First-principles data

Compound	Case	Method	Remark	Result
otherwise H-terminated Si(001)-2×1	band of the umbrella of SiH3 bonded to Ge (2 modes per cell) at the reacting site after the step Si2H6(g) → SiH3* + SiH3* (at the two atoms of one dimer (bare Ge and bare Ge)), 2.4 nm² cell	r²SCAN+rVV10	the product may have lower forms	harmonic wavenumber of the band's lowest mode 846 cm-1; harmonic wavenumber of the band's highest mode 865 cm-1; harmonic wavenumber (as seen by a field normal to the surface) 865 cm-1; harmonic wavenumber (as seen by a field parallel to the surface) 846 cm-1
α-cristobalite SiO2(101) surface with 4.9 single silanol groups per nm²	band of the rock of CH3 bonded to In (mixed with the motion of the slab's own bonds; 4 modes per cell) at the reacting site after the step O-H* + InMe3 → O-InMe2* + CH4, 1.6 nm² cell	r²SCAN+rVV10	such values missed their lab check in r2SCAN+rVV10; the product may have lower forms; less sure, as it couples to atoms that were held	harmonic wavenumber of the band's lowest mode 670 cm-1; harmonic wavenumber of the band's highest mode 746 cm-1; harmonic wavenumber (as seen by a field normal to the surface) 731 cm-1; harmonic wavenumber (as seen by a field parallel to the surface) 704 cm-1
β-Si3N4(0001) with 6.0 NH2/nm² and 6.0 NH/nm²	band of the scissor of NH2 bonded to Si (6 modes per cell) at the reacting site after the step N-MoF5* + NH3 → N-MoF4(NH2)* + HF (earlier: MoF6 binds at N-H and loses F as HF; one surface proton had also moved), 1.5 nm² cell	r²SCAN+rVV10	such values missed their lab check in r2SCAN+rVV10; the product may have lower forms	harmonic wavenumber of the band's lowest mode 1532 cm-1; harmonic wavenumber of the band's highest mode 1593 cm-1; harmonic wavenumber (as seen by a field normal to the surface) 1561 cm-1; harmonic wavenumber (as seen by a field parallel to the surface) 1578 cm-1
hydroxylated (-111)-oriented monoclinic HfO2 surface with 2.3 × 10¹⁴ terminal and 2.3 × 10¹⁴ bridging OH per cm²	band of the antisymmetric C-H stretch of CH3 bonded to O (6 modes per cell) at the reacting site after the step O-H* + Hf(OMe)4 → O-Hf(OMe)3* + MeOH, 1.3 nm² cell	r²SCAN+rVV10	such values missed their lab check in r2SCAN+rVV10; the product may have lower forms	harmonic wavenumber of the band's lowest mode 3033 cm-1; harmonic wavenumber of the band's highest mode 3093 cm-1; harmonic wavenumber (as seen by a field normal to the surface) 3079 cm-1
AlN(10-10) passivated with one NH2 group on every outermost Al and one H atom on every outermost N	band of the umbrella of CH3 bonded to Si (3 modes per cell) at the reacting site after the step N-H* + SiMe3(NMe2) → N-SiMe3* + HNMe2, 0.9 nm² cell	r²SCAN+rVV10	the product may have lower forms	harmonic wavenumber of the band's lowest mode 1260 cm-1; harmonic wavenumber of the band's highest mode 1271 cm-1
hydroxylated (010) surface of β-Ga2O3 with terminal and bridging OH densities of 5.8 and 5.8 nm⁻² respectively	band of the torsion of OH bonded to Ga (the higher in wavenumber of 2 such; 2 modes per cell), 1.4 nm² cell	r²SCAN+rVV10	such values missed their lab check in r2SCAN+rVV10; noisy force constants	harmonic wavenumber of the band's lowest mode 695 cm-1; harmonic wavenumber of the band's highest mode 701 cm-1
amorphous Ta2O5 with 4.7 OH/nm²	band of the O-H stretch of OH bonded to Ta (3 modes per cell), 1.3 nm² cell	r²SCAN+rVV10	such values missed their lab check in r2SCAN+rVV10; one small patch, and a learned potential made the glass	harmonic wavenumber of the band's lowest mode 3818 cm-1; harmonic wavenumber of the band's highest mode 3843 cm-1
bare (0001)-oriented Ru	band of the symmetric Ru-O stretch of O bonded to three Ru (2 modes per cell) at the reacting site after the step O2 → O* + O* (O2 dissociates at its O-O bond), 1.0 nm² cell	r²SCAN+rVV10	such values missed their lab check in r2SCAN+rVV10; the product may have lower forms	harmonic wavenumber of the band's lowest mode 533 cm-1; harmonic wavenumber of the band's highest mode 551 cm-1
adsorbate-free (0001) surface of the α polymorph of Al2O3	band of the symmetric C-H stretch of CH3 bonded to Si (3 modes per cell) at the reacting site after the step SiMe3(NMe2) → SiMe3* + NMe2*, 1.4 nm² cell	r²SCAN+rVV10	such values missed their lab check in r2SCAN+rVV10; the product may have lower forms	harmonic wavenumber of the band's lowest mode 2999 cm-1; harmonic wavenumber of the band's highest mode 3011 cm-1; harmonic wavenumber (as seen by a field normal to the surface) 3003 cm-1; harmonic wavenumber (as seen by a field parallel to the surface) 3009 cm-1
otherwise hydrogen-covered germanium (110) face	band of the bend of GeH bonded to three Ge (4 modes per cell) at the reacting site after the step GeH4(g) → GeH3* + H* (at two bonded surface atoms (bare Ge and bare Ge)), 1.4 nm² cell	r²SCAN+rVV10	the product may have lower forms	harmonic wavenumber of the band's lowest mode 566 cm-1; harmonic wavenumber of the band's highest mode 578 cm-1
hydrogen-terminated Si0.5Ge0.5(100) (2×1 reconstruction, one hydrogen atom at each end of every dimer)	band of the antisymmetric C-H stretch of CH3 bonded to N (the lower in wavenumber of 2 such; 9 modes per cell) at the reacting site after the step Si-H* + Hf(NMe2)4 → Si-Hf(NMe2)3* + HNMe2, 1.2 nm² cell	r²SCAN+rVV10	one random arrangement of the alloy; the product may have lower forms	harmonic wavenumber of the band's lowest mode 2981 cm-1; harmonic wavenumber of the band's highest mode 3013 cm-1